DFT results

| crystal | space group | method | enthalpy of formation [eV per atom] |
|---|---|---|---|
| Pb3O(OH)2I2 | C2/m | r²SCAN | -1.08 |
| Y8GeTe4S3 | R-3m | r²SCAN+rVV10 | -1.83 |
| Fr4 O4 Os1 | I4/m, tetragonal | r²SCAN+rVV10 | -1.39 |
| Al1 H6 Li1 Rb2 | P-3m1, trigonal | r²SCAN | -0.36 |
| Pb2HgO2F2 | C2/m | r²SCAN | -1.58 |
| C4 Fe1 Y3 | Immm, orthorhombic | r²SCAN | -0.29 |
| B4 Ru4 U1 | I41/acd, tetragonal | r²SCAN | -0.49 |
| ZrIn | P4/mmm | r²SCAN | -0.43 |
| C3H9AlO9 | R-3, rhombohedral | r²SCAN+rVV10 | -1.27 |
| Mg2ScS3 | P-3m1 | r²SCAN | -1.76 |
| Co1 Rb2 Te2 | Ibam, orthorhombic | r²SCAN+rVV10 | -0.79 |
| Ga2 Ge1 Mg1 | P4/mmm, tetragonal | r²SCAN | 0.04 |
| Ir1 Se2 | C2/m, monoclinic | r²SCAN | -0.39 |
| La2Cu2Al | P4/mbm | r²SCAN | -0.26 |
| Bi2 Cs3 Np1 S6 | C2/m, monoclinic | r²SCAN+rVV10 | -1.27 |
| C10H14LiN5O3 | P-1, triclinic | r²SCAN+rVV10 | -0.19 |
| Ga1 Nb1 V1 | Imma, orthorhombic | r²SCAN | -0.30 |
| Sr6Ag5Sn | Cmmm | r²SCAN | -0.33 |
| Fe1 Mg1 Mn1 O4 | P4122, tetragonal | r²SCAN+U | -2.19 |
| Br1 Cl3 H2 Sc2 | P3m1, trigonal | r²SCAN+rVV10 | -1.81 |
| B1 Co2 Sc1 Si1 | I4mm, tetragonal | r²SCAN | -0.62 |
| Ca2 Pt2 Si1 | Fdd2, orthorhombic | r²SCAN | -1.09 |
| ZnIn2Ga8 | P4/mmm | r²SCAN | 0.10 |
| Ca1 Cl6 Pb1 Sr1 | P42nm, tetragonal | r²SCAN+rVV10 | -2.34 |